Compound; Symmetry; Functional; Volume [Å³/atom]
GaAl3N2As2; Cmm2; HSE12; 16
K₂TlGaSe₆; No. 8; PET-OMat-S (machine-learned potential); 31